DFT results

| compound | space group | case | theory | remark | result |
|---|---|---|---|---|---|
| orthorhombic Co3RuSi8 | Fmmm | - | DFT-r2SCAN | - | unit-cell parameter a 7.623 Å; b-axis lattice constant 7.623 Å; lattice parameter c 10.83 Å |
| triclinic ordered PbSn4Se2.5Te2.5 | P1 | neutral tin antisite on the lead site (Sn_Pb) (next to 6 Se), 40-atom simulation cell, with respect to the elemental phases | DFT-HSE06 | doubtful: it includes the strain energy of another functional's geometry | energy of formation 0.5 eV |
| monoclinic Mn2TiS6 | C2/m | 2D slab, 1 monolayer | TM | - | ionization potential (IP) 5.7 eV |
| monoclinic MoZnO4 | P2/c | substitutional titanium impurity at the zinc site (Ti_Zn), on 1 of 4 sublattice sites | BEEF-vdW | doubtful: it includes the strain energy of another functional's geometry | substitution energy -2.8 eV |
| LiCN | Pnma | (010) surface, 9.1 Å film | HSE12 | - | calculated direct gap E_g,dir 8.030 eV |
| orthorhombic ordered Cd0.25Zn0.75S0.75Se0.25 | Pma2 | substitutional aluminum impurity at the cadmium site (Al_Cd), on 1 of 4 sublattice sites | DFT-HSE06 | doubtful: it includes the strain energy of another functional's geometry | substitution energy 0.8 eV |
| triclinic Sn5Cu10Te13I2 | P1 | dopants far apart | DFT (LDA) | doubtful: the average over energy may be far from the value at the Fermi level itself, and can even change the other way | electronic DOS in a window of about ±0.4 eV centered on the Fermi energy 0.344 states/eV per atom |
| rhombohedral Nb3HfCa4N8 | R-3m | - | DFT-PBEsol | - | electronic DOS in a window of about ±0.4 eV centered on the Fermi energy 0.293 states/eV per atom |
| orthorhombic AlYO3 | Imma | - | vdW-DF-cx | - | m_h* (harmonic average over directions) 0.985 m0 |
| Co8Pt3 | C2/m | - | SOGGA | - | magnetic moment per atom 1.4 Bohr magnetons per atom |
| YCaS2 | - | (110) thin film, t_film ≈ 11 Å, surface ∥ parent {100}_cubic, outermost Ca → Ba | SOGGA | - | electronic DOS in a window of about ±0.2 eV centered on the Fermi energy 0.553 states/eV per atom |
| MgFeRhPt | F-43m | - | PET-OMat-S (machine-learned potential) | - | E_f -0.4 eV/atom |